formula  system  method  remark  result
reaction Mo((CH3)3CN)2(N(CH3)2)* → Mo((CH3)3CN)(N(CH3)2)* + (CH3)3CN* on Mo(321)  -  rev-vdW-DF2  this method puts whole depositions too far uphill; a ligand is bound by another atom than usual  reaction energy at infinite separation of the adsorbed species -0.87 eV
CHNH2* → CNH2* + H* on Ru(10-15)  -  rev-vdW-DF2  not checked against measurements  reaction energy at infinite separation of the adsorbed species -0.61 eV
hydroxylated α-cristobalite SiO2(101) (4.9 OH/nm², single silanols)  etch step (*O)3Zr(OH) + HCl(g) → (*O)3ZrCl + H2O(g) (HCl replacing OH; Zr in place of the reacting Si atom), 1.63 nm² slab model  HSE06-D3(BJ)//r2SCAN+rVV10 with a ωB97M-V cluster correction  not checked against measurements  reaction energy ΔEr (free reactants → free products) -0.41 eV; reaction energy from separated reactants to adsorbed products -0.99 eV; desorption energy E_des of the volatile product 0.58 eV